Computed values

[r²SCAN+rVV10] KCuCm2Se4 in Cmcm: potassium electric field gradient (Vzz) = 0.63 ×10²¹ V/m², K-site field-gradient asymmetry parameter = 0.01, magnitude of e²qQ/h at the K site = 0.924 MHz, maximum potassium nuclear quadrupole resonance (NQR) frequency = 0.462 MHz, copper electric field gradient (Vzz) = 2.19 ×10²¹ V/m², Cu-site field-gradient asymmetry parameter = 0.89
[r2SCAN] Ag5Au2Ca4 in P2/m: ε′(633 nm) = -11, Im(ε) at 633 nm = 11
[r2SCAN] Y2Pd3AuAl4 in P-4m2: Y 4d partial density of states at the Fermi level per eV per Y atom = 1.05, Pd 4d partial density of states at the Fermi level per eV per Pd atom = 0.23, Au 5d partial density of states at the Fermi level per eV per Au atom = 0.12, Al 3p partial density of states at the Fermi level per eV per Al atom = 0.58
[r2SCAN] Ga2Ir3Ti in Cmmm: Ti 3d partial density of states at the Fermi level per eV per Ti atom = 0.40, Ir 5d partial density of states at the Fermi level per eV per Ir atom = 0.43, Ga 4s partial density of states at the Fermi level per eV per Ga atom = 0.033, Ga 4p partial density of states at the Fermi level per eV per Ga atom = 0.10
[r2SCAN] CrGaLa3S7 in P6_3: DOS effective mass md* of the conduction band = 7.7 m_0, effective density of states in the conduction band at 300 K = 5.3e+20 cm⁻³, energy difference from the first conduction band to the next with the same spin = 0.00 eV, hole eff. mass = 7.9 m_0, density of states effective mass of holes = 7.2 m_0, effective density of states for holes at T = 300 K = 4.9e+20 cm⁻³
[r²SCAN+rVV10] Br8CsH2Pu in P-1: Cs 5p electron count per atom (filled states) = 6.0, centre of gravity of the occupied Cs 5p states with respect to the top of the valence band = -6.50 eV, Pu 6d electron count per atom (filled states) = 2.5, Pu 5f electron count per atom (filled states) = 4.9, centre of gravity of the occupied Pu 5f states with respect to the top of the valence band = -1.37 eV, H 1s electron count per atom (filled states) = 0.5
[r2SCAN] ZrPd9Ga2 in P4/mmm: bare Drude plasma energy = 3.41 eV, smallest principal Drude plasma energy ħω_p = 2.93 eV, solar absorptance of an opaque sample = 40 %, VLT (10 nm film) = 12 %, energy width ΔE of the hyperbolic window = 0.00 eV, average interband ε₂ between 800 and 2500 nm = 35
[r2SCAN] BaPd3In in Imma: R at λ = 450 nm = 56 %, R at λ = 550 nm = 54 %, R at λ = 633 nm = 53 %, R at λ = 650 nm = 53 %
[r2SCAN] AuHf3In2 in P4/mmm: modulus of rigidity = 59.0 GPa, E = 152 GPa, Poisson's ratio σ = 0.29, D_calc = 13 g/cm^3, bulk modulus of elasticity = 119 GPa, A^U = 0.39
[r2SCAN] NiRhSi2 in P4mm: Ni 3d electron count per atom (filled states) = 8.9, nickel 3d band centre (filled states only, Fermi level at zero) = -2.27 eV, Rh 4d electron count per atom (filled states) = 8.4, rhodium 4d band centre (filled states only, Fermi level at zero) = -3.36 eV, Si 3p electron count per atom (filled states) = 2.7, silicon 3p band centre (filled states only, Fermi level at zero) = -4.75 eV
[r2SCAN] CoHfNiZr in Amm2: elastic stiffness C11 = 204 GPa, elastic stiffness C12 = 110 GPa, elastic stiffness C13 = 137 GPa, elastic stiffness C22 = 196 GPa, elastic stiffness C23 = 114 GPa, elastic stiffness C33 = 217 GPa
[r2SCAN] AlS21Si3Y9 in R3: DOS effective mass md* of the conduction band = 1.4 m_0, effective density of states in the conduction band at 300 K = 4.1e+19 cm⁻³, energy separation between the two lowest conduction bands = 0.13 eV, hole eff. mass = 6.3 m_0, density of states effective mass of holes = 4.9 m_0, effective density of states for holes at T = 300 K = 2.7e+20 cm⁻³
[r²SCAN+rVV10] Br4GeNa2 in Pbam: formation energy from the elements = -1.25 eV atom⁻¹
[r2SCAN] Ba4F19Mg6 in I23: Ba 5d partial density of states at the Fermi level per eV per Ba atom = 0.33, F 2p partial density of states at the Fermi level per eV per F atom = 0.009
[r²SCAN+rVV10] La4OSbSn in Cmcm: formation energy from the elements = -1.65 eV atom⁻¹
[r2SCAN] C2Hf3N2Nb in R-3m: elastic stiffness C11 = 519 GPa, elastic stiffness C12 = 132 GPa, elastic stiffness C13 = 164 GPa, elastic stiffness C33 = 493 GPa, elastic stiffness C44 = 207 GPa, elastic stiffness C14 = -28.5 GPa